[r2SCAN] U2N2S (No. 164): ε2^inter(0.5 eV) = 20, ε2^inter(0.75 eV) = 15, ε2^inter(1 eV) = 13, ε2^inter(1.25 eV) = 9.2, ε2^inter(1.5 eV) = 6.6, ε2^inter(2 eV) = 7.0
[r2SCAN] Sr3Cu2Al7 (No. 166): ε2^inter(3 eV) = 12, ε2^inter(5 eV) = 4.9
[r2SCAN] Rh2AuIn2 (No. 127): ε2^inter(3 eV) = 9.5, ε2^inter(5 eV) = 10
[r2SCAN] HfSe (P-6m2): ε2^inter(0.5 eV) = 18, ε2^inter(0.75 eV) = 15, ε2^inter(1 eV) = 15, ε2^inter(1.25 eV) = 16, ε2^inter(1.5 eV) = 17, ε2^inter(2 eV) = 20